Calculated properties

Calculations on Cl atom transfer from adsorbed SiClF2 to the Si-terminated CoSi2(111) surface, leaving SiF2* with harmonic transition-state theory on r2SCAN+rVV10//rev-vdW-DF2 (remark: the same calculation in rev-vdW-DF2 missed its lab check on barriers) yield a log₁₀ of the forward rate constant k_f (s⁻¹) at 200 °C of 8.7, a log₁₀ of the forward rate constant k_f (s⁻¹) at 300 °C of 9.4, a log₁₀ of the forward rate constant k_f (s⁻¹) at 400 °C of 9.9 and a log10 of the reverse rate constant in s⁻¹ at 300 °C, per site at unit coverages of 10.3.

With harmonic transition-state theory on r2SCAN+rVV10//rev-vdW-DF2, we obtain for the reaction RuO3* → RuO2* + O* on Ru(10-15) (remark: the same calculation in rev-vdW-DF2 missed its lab check on barriers; the barrier may be too low, as DFT didn't follow the whole path) a log₁₀ of the forward rate constant k_f (s⁻¹) at 200 °C of 11.4, a log₁₀ of the forward rate constant k_f (s⁻¹) at 300 °C of 11.7, a log₁₀ of the forward rate constant k_f (s⁻¹) at 400 °C of 11.9, a log10 of the reverse rate constant in s⁻¹ at 300 °C, per site at unit coverages of 2.0 and a log10 γ at 300 °C, γ = reaction probability per gas-surface collision of 0.0.

With harmonic transition-state theory on optB88-vdW//rev-vdW-DF2, we obtain for the reaction Ni(acac)2* → Ni(CH3C(O)CC(CH3)O)(acac)* + H* on Al/Ni-terminated NiAl(110) precovered with 12.2 Al per nm² (1.64 nm² cell, acac: acetylacetonate) (remark: the same calculation in rev-vdW-DF2 missed its lab check on clean surfaces' barriers; an adsorbed state may be short-lived; may be too fast, as any rise to the separated fragments isn't counted) a log₁₀ of the forward rate constant k_f (s⁻¹) at 200 °C of 0.5, a log₁₀ of the forward rate constant k_f (s⁻¹) at 300 °C of 2.7 and a log₁₀ of the forward rate constant k_f (s⁻¹) at 400 °C of 4.3.

Calculations on splitting of Mo(CH2CHCH2)(CO)* into co-products Mo(CO)* and CH2CHCH2* on the (111) face of molybdenum with harmonic transition-state theory on r2SCAN+rVV10//rev-vdW-DF2 (remark: the same calculation in rev-vdW-DF2 missed its lab check on barriers; the saddle has no imaginary mode on a rigid slab; DFT didn't follow the whole path) yield a log₁₀ of the forward rate constant k_f (s⁻¹) at 200 °C of 6.7, a log₁₀ of the forward rate constant k_f (s⁻¹) at 300 °C of 7.8, a log₁₀ of the forward rate constant k_f (s⁻¹) at 400 °C of 8.6 and a log10 of the reverse rate constant in s⁻¹ at 300 °C, per site at unit coverages of 10.3.

With harmonic transition-state theory on rev-vdW-DF2, we obtain for the reaction BOC(CF3)(CHC(CF3)(O))* → hfac* + B* on Ir(211) (hfac: hexafluoroacetylacetonate) (remark: this method missed its lab check on barriers) a log₁₀ of the forward rate constant k_f (s⁻¹) at 200 °C of 2.2, a log₁₀ of the forward rate constant k_f (s⁻¹) at 300 °C of 4.1, a log₁₀ of the forward rate constant k_f (s⁻¹) at 400 °C of 5.4 and a log10 of the reverse rate constant in s⁻¹ at 300 °C, per site at unit coverages of 6.7.

Calculations on the elementary step CH3CH(CH2)CH3* → CH3C(CH2)CH3* + H* at the Al/Sc-terminated (111) surface of Al3Sc with harmonic transition-state theory on r2SCAN+rVV10//rev-vdW-DF2 (remark: the same calculation in rev-vdW-DF2 missed its lab check on barriers) yield a log₁₀ of the forward rate constant k_f (s⁻¹) at 200 °C of 7.0, a log₁₀ of the forward rate constant k_f (s⁻¹) at 300 °C of 8.1, a log₁₀ of the forward rate constant k_f (s⁻¹) at 400 °C of 9.0 and a log10 of the reverse rate constant in s⁻¹ at 300 °C, per site at unit coverages of 7.7.

With harmonic transition-state theory on RPBE//rev-vdW-DF2, we obtain for the reaction Ru(EtCp)2* → Ru(cyclo[C(CHCH3)CHCHCHCH])(EtCp)* + H* on Al-terminated RuAl(100) (remark: the reactant is unbound in this method, so this means little) a log₁₀ of the forward rate constant k_f (s⁻¹) at 200 °C of -2.2, a log₁₀ of the forward rate constant k_f (s⁻¹) at 300 °C of 0.4 and a log₁₀ of the forward rate constant k_f (s⁻¹) at 400 °C of 2.2.

With harmonic transition-state theory on RPBE//rev-vdW-DF2, we obtain for the reaction CHNH2(a) → CNH2(a) + H(a) on PtSi(011), Si termination, b < a < c axis convention a log₁₀ of the forward rate constant k_f (s⁻¹) at 200 °C of -4.1, a log₁₀ of the forward rate constant k_f (s⁻¹) at 300 °C of -1.2 and a log₁₀ of the forward rate constant k_f (s⁻¹) at 400 °C of 0.9.

Calculations on the reaction AlF* → Al* + F* on Al-terminated γ-TiAl(110) with harmonic transition-state theory on RPBE//rev-vdW-DF2 (remark: the saddle has no imaginary mode on a rigid slab; may include the slab's own magnetism) yield a log₁₀ of the forward rate constant k_f (s⁻¹) at 200 °C of 2.8, a log₁₀ of the forward rate constant k_f (s⁻¹) at 300 °C of 4.6, a log₁₀ of the forward rate constant k_f (s⁻¹) at 400 °C of 5.7, a log10 of the reverse rate constant in s⁻¹ at 300 °C, per site at unit coverages of 13.1 and a log10 γ at 300 °C, γ = reaction probability per gas-surface collision of 0.0.

With harmonic transition-state theory on r2SCAN+rVV10//rev-vdW-DF2, we obtain for the elementary step CH3OH* → CH2OH* + H* at the Ni/Si-terminated (111) surface of NiSi (remark: the same calculation in rev-vdW-DF2 missed its lab check on barriers) a log₁₀ of the forward rate constant k_f (s⁻¹) at 200 °C of -3.0, a log₁₀ of the forward rate constant k_f (s⁻¹) at 300 °C of -0.2, a log₁₀ of the forward rate constant k_f (s⁻¹) at 400 °C of 1.8, a log10 of the reverse rate constant in s⁻¹ at 300 °C, per site at unit coverages of -4.5 and a log10 γ at 300 °C, γ = reaction probability per gas-surface collision of -8.1.

With harmonic transition-state theory on rev-vdW-DF2, we obtain for OOH(a) → OH(a) + O(a) on the Cu(111) facet (remark: this method missed its lab check on barriers) a log₁₀ of the forward rate constant k_f (s⁻¹) at 200 °C of 12.9, a log₁₀ of the forward rate constant k_f (s⁻¹) at 300 °C of 12.9, a log₁₀ of the forward rate constant k_f (s⁻¹) at 400 °C of 12.9 and a log10 of the reverse rate constant in s⁻¹ at 300 °C, per site at unit coverages of -9.2.

Calculations on the reaction CH2NH* → CHNH* + H* on Si-terminated TaSi2(10-12) with harmonic transition-state theory on optB88-vdW//rev-vdW-DF2 (remark: the same calculation in rev-vdW-DF2 missed its lab check on barriers; the surface itself rearranges) yield a log₁₀ of the forward rate constant k_f (s⁻¹) at 200 °C of 4.2, a log₁₀ of the forward rate constant k_f (s⁻¹) at 300 °C of 5.7 and a log₁₀ of the forward rate constant k_f (s⁻¹) at 400 °C of 6.8.